compound, space group, functional, remark, bulk/shear modulus ratio, vl [km s⁻¹], shear sound velocity [km s⁻¹], Debye sound velocity vD [km s⁻¹], Debye temperature TD [K], minimum lattice thermal conductivity [W/m·K]
AlHfFe2, "Fm-3m, no. 225", DFT (r2SCAN), "metallic, and in good metals electrons carry most of the heat", 2.22, 4.62, 2.45, 2.74, 335, 0.90